First-principles data

compound & space group & method & remark & result \\
\hline
MgVF$_5$ & No. 15 & r2SCAN+U & elastically unstable & elastic constant (C46) 36.5 GPa \\
Zr$_9$Zn$_4$O$_3$ & No. 194 & DFT-r2SCAN & - & elastic constant (C12) 83.3 GPa \\
Ba2MgSbO6 & Fm-3m & DFT-r2SCAN & - & elastic constant (C44) 60.2 GPa \\
Ag$_4$ZnPd$_3$O$_8$ & No. 12 & DFT-r2SCAN & - & elastic constant (C46) 0.4 GPa \\
SrPdCuSb$_2$ & No. 129 & DFT-r2SCAN & - & elastic constant (C44) 15.0 GPa \\
MgZn$_3$Ga & No. 11 & DFT-r2SCAN & - & elastic constant (C55) 9.0 GPa; elastic constant (C25) -10.8 GPa \\
LaCo$_2$Ge & No. 194 & DFT-r2SCAN & - & elastic constant (C44) 17.7 GPa \\